Relaxed structures from a DFT study of the aqueous cleavage of the Si-O bond of SiF3-OSi(OH)3 (a cluster model of SiO2) by acetic acid; 3 further explicit waters

They can include metastable forms and fragments. Learned potentials proposed many of the starting structures.

The reactants' complex (2 C, 3 F, 13 H, 9 O and 2 Si atoms, singlet), relaxed in B3LYP-D4 in a continuum of water:
29
pbc="F F F"
O 0.746 2.154 1.549
Si 1.121 0.76 0.811
O 2.613 0.33 1.247
O 0.896 0.986 -0.795
O 0.078 -0.441 1.272
Si -1.245 -1.266 1.01
F -1.247 -2.66 1.759
F -2.502 -0.481 1.594
F -1.593 -1.5 -0.518
O -1.622 2.938 0.477
C -2.143 2.619 -0.591
C -3.551 2.977 -0.963
O -1.517 1.907 -1.512
O 1.242 -1.134 -2.293
O 3.129 -2.304 1.431
O 0.991 -2.887 -0.255
H -0.086 2.567 1.207
H 2.843 -0.632 1.333
H 1.054 0.204 -1.414
H 0.929 -3.835 -0.445
H -3.958 3.715 -0.262
H -3.588 3.358 -1.993
H -4.162 2.06 -0.926
H 2.13 -1.194 -2.676
H -0.595 1.631 -1.228
H 4.006 -2.568 1.107
H 3.075 -2.657 2.334
H 1.195 -1.858 -1.614
H 1.759 -2.79 0.351

The products' complex (2 C, 3 F, 13 H, 9 O and 2 Si atoms, singlet), relaxed in B3LYP-D4 in a continuum of water:
29
pbc="F F F"
O -1.904 -0.412 0.348
Si -1.903 1.167 -0.131
O -2.882 1.387 -1.42
O -2.407 1.925 1.232
O -0.437 1.729 -0.528
Si 0.641 -1.406 -2.236
F 0.208 -1.655 -3.835
F -0.805 -1.99 -1.73
F 1.865 -2.467 -2.385
O 1.027 -1.202 -0.494
C 2.064 -0.787 0.166
C 3.356 -0.52 -0.549
O 1.98 -0.636 1.4
O -0.312 -0.912 2.427
O 0.792 0.237 -2.434
O -0.984 1.271 3.59
H -1.694 -1.09 -0.321
H -3.782 1.027 -1.4
H -2.595 2.876 1.201
H -0.516 -0.072 2.986
H 4.078 -0.052 0.13
H 3.185 0.123 -1.424
H 3.761 -1.476 -0.915
H 0.069 1.274 -1.245
H -0.944 -0.844 1.651
H -1.562 1.149 4.36
H 0.626 0.563 -3.333
H 0.646 -0.814 2.014
H -1.568 1.607 2.873

An intermediate (2 C, 3 F, 13 H, 9 O and 2 Si atoms, singlet), relaxed in B3LYP-D4 in a continuum of water:
29
pbc="F F F"
O 1.95 -2.569 -1.731
Si 1.637 -1.189 -0.907
O 1.788 -1.369 0.72
O 2.747 -0.076 -1.342
O 0.123 -0.688 -1.162
Si -1.404 -1.213 -1.511
F -1.962 0.416 -1.489
F -0.929 -2.852 -1.555
F -1.86 -1.313 -3.074
O -0.313 2.385 -0.979
C -0.045 2.698 0.273
C 0.971 3.787 0.421
O -0.57 2.134 1.234
O -2.487 -1.515 -0.266
O -0.057 -1.354 2.737
O -1.945 0.016 1.784
H 1.187 -3.162 -1.846
H 2.647 -1.632 1.085
H 2.911 0.083 -2.283
H -0.322 -2.27 2.916
H 1.958 3.372 0.158
H 0.995 4.153 1.454
H 0.76 4.607 -0.279
H -2.507 -2.436 0.039
H -0.946 1.621 -1.059
H 0.608 -1.405 2.007
H -1.189 -0.562 2.22
H -2.261 -0.522 0.989
H -1.484 0.854 1.446

An intermediate (2 C, 3 F, 13 H, 9 O and 2 Si atoms, singlet), relaxed in B3LYP-D4 in a continuum of water:
29
pbc="F F F"
O -1.638 1.431 -1.223
Si -0.161 0.81 -0.989
O 0.897 1.813 -1.712
O 0.042 0.711 0.644
O -0.011 -0.683 -1.62
Si 0.713 -2.098 -1.939
F 0.728 -3.232 -0.777
F 1.598 -2.215 -3.296
F -0.599 -2.801 -2.676
O -1.891 0.842 2.456
C -3.122 1.015 2.008
C -4.161 1.035 3.088
O -3.384 1.148 0.812
O 2.353 -1.548 -1.152
O 2.071 -0.94 1.429
O 3.318 0.63 -2.331
H -2.298 1.315 -0.491
H 1.778 1.459 -1.973
H 0.766 0.142 1.005
H -1.206 0.813 1.722
H -4.11 0.097 3.662
H -3.942 1.859 3.785
H -5.161 1.162 2.658
H 2.808 -0.772 -1.589
H 2.334 -1.373 -0.168
H 2.826 -0.511 1.866
H 1.819 -1.678 2.008
H 4.103 1.039 -1.932
H 3.527 0.531 -3.274

An intermediate (2 C, 3 F, 13 H, 9 O and 2 Si atoms, singlet), relaxed in B3LYP-D4 in a continuum of water:
29
pbc="F F F"
O 1.481 0.571 3.508
Si 0.505 -0.452 2.694
O -0.768 -0.665 3.694
O 1.214 -1.898 2.346
O 0.1 0.117 1.229
Si 0.437 1.554 0.284
F 0.683 2.801 -0.796
F 1.886 1.846 1.084
F -0.461 2.525 1.301
O -1.174 1.243 -0.715
C -1.871 0.22 -0.918
C -2.964 0.242 -1.925
O -1.653 -0.897 -0.299
O 1.752 -2.028 -0.37
O 1.28 0.472 -0.928
O 0.622 0.703 -3.446
H 1.974 1.192 2.943
H -1.382 -1.397 3.53
H 1.522 -2.478 3.058
H 1.453 -0.502 -0.705
H -3.738 -0.496 -1.681
H -3.382 1.253 -2.005
H -2.518 -0.026 -2.898
H -0.915 -0.732 0.379
H 1.652 -2.12 0.604
H 0.898 -0.058 -3.982
H 1.038 0.553 -1.904
H 2.672 -2.266 -0.56
H -0.346 0.724 -3.525

An intermediate (2 C, 3 F, 13 H, 9 O and 2 Si atoms, singlet), relaxed in B3LYP-D4 in a continuum of water:
29
pbc="F F F"
O 0.139 -0.324 2.71
Si -0.203 -1.159 1.361
O -1.11 -2.449 1.758
O 1.132 -1.661 0.595
O -1.122 -0.243 0.286
Si -0.87 1.485 -0.389
F -0.529 2.966 -1.058
F -2.31 1.288 -1.202
F -1.607 2.121 0.957
O 0.685 1.453 0.523
C 1.927 1.583 0.128
C 2.92 1.73 1.241
O 2.259 1.571 -1.066
O 0.321 -1.911 -2.022
O -0.013 0.719 -1.853
O -3.294 -1.298 -0.438
H 0.535 0.554 2.582
H -1.909 -2.335 2.296
H 1.016 -1.869 -0.362
H 0.948 1.025 -1.829
H 2.66 2.613 1.845
H 2.849 0.851 1.901
H 3.939 1.825 0.848
H -2.02 -0.682 -0.022
H -0.458 -2.482 -2.122
H -3.645 -0.753 -1.162
H 0.014 -0.278 -1.939
H 0.918 -2.155 -2.748
H -3.17 -2.184 -0.818

An intermediate (2 C, 3 F, 13 H, 9 O and 2 Si atoms, singlet), relaxed in B3LYP-D4 in a continuum of water:
29
pbc="F F F"
O -2.987 2.573 0.373
Si -1.585 1.774 0.096
O -0.746 2.814 -0.818
O -0.761 1.449 1.473
O -1.942 0.379 -0.674
Si -1.545 -1.141 -1.074
F -1.633 -2.288 0.083
F -0.845 -1.455 -2.502
F -3.041 -1.552 -1.659
O 2.234 -1.056 0.373
C 1.209 -1.541 -0.224
C 1.266 -2.976 -0.629
O 0.201 -0.806 -0.424
O 1.98 1.311 1.092
O -1.135 -0.917 2.684
O 1.901 2.497 -1.383
H -3.717 2.099 0.797
H 0.206 2.665 -1.037
H 1.026 1.415 1.326
H 2.106 -0.032 0.68
H 0.827 -3.111 -1.626
H 2.298 -3.342 -0.606
H 0.661 -3.554 0.087
H 2.076 1.815 0.25
H -0.915 0.578 1.933
H -0.31 -1.194 3.114
H -1.3 -1.597 2.008
H 2.363 3.319 -1.615
H 2.109 1.873 -2.097

The products' complex (2 C, 3 F, 13 H, 9 O and 2 Si atoms, singlet), relaxed in B3LYP-D4 in a continuum of water:
29
pbc="F F F"
O -1.971 0.645 0.849
Si -1.568 1.839 -0.191
O -2.565 1.821 -1.497
O -1.701 3.194 0.717
O -0.05 1.76 -0.768
Si 0.98 -1.986 -1.189
F 0.766 -2.915 -2.553
F -0.21 -2.763 -0.398
F 2.469 -2.573 -0.943
O 1.156 -0.997 0.371
C 2.012 -0.156 0.776
C 3.26 0.169 0.031
O 1.82 0.437 1.894
O -0.408 -0.042 2.929
O 0.69 -0.556 -1.963
O -2.84 -1.687 -0.047
H -2.32 -0.221 0.486
H -3.522 1.82 -1.347
H -1.395 4.036 0.349
H 0.89 0.201 2.348
H 3.725 1.072 0.441
H 3.043 0.293 -1.038
H 3.952 -0.681 0.137
H 0.225 0.951 -1.262
H -1.05 0.236 2.222
H -3.283 -1.623 -0.908
H 0.498 -0.62 -2.912
H -0.575 0.543 3.685
H -2.029 -2.198 -0.221
